At the PET-OMat-S+D3(BJ) (machine-learned potential) level, InAlSn2O6 [R3] (-0.5% biaxial strain in the (0001) plane) shows a strain energy Es of 0.532 meV atom⁻¹ and a mean in-plane normal stress in the tension-positive convention of -1.456 GPa.
At the PBE+D3(BJ) level, VSnS4 [P2/m] (+0.75% biaxial strain in the (100) plane) (remark: not the ground state) shows a density of states within about 0.4 eV of the Fermi energy of 0.522 states/eV per atom, a largest single-site spin moment (m_max) of 0.806 μB, a strain energy Es of 1.090 meV atom⁻¹ and a mean in-plane normal stress in the tension-positive convention of 1.097 GPa.